First-principles data

Crystal & System & Functional & Remark & Quadrupole coupling C_Q of ¹⁷O [MHz] \\
\hline
amorphous In-Ga oxide (In:Ga = 1:2) & O atom (bonded to 3 Ga; 3.05 Å from the defect) at an O vacancy with one H 4.3 Å away (charge +1; as H on metal; the missing O was bonded to 1 In and 2 Ga; the metals nearest to the vacant site are Ga at 1.9 Å, In at 2.0 Å, Ga at 2.3 Å, In at 2.9 Å and Ga at 3.5 Å) & LAK on r2SCAN geometries & such values missed their lab check; a learned potential made the glass & 6.15 \\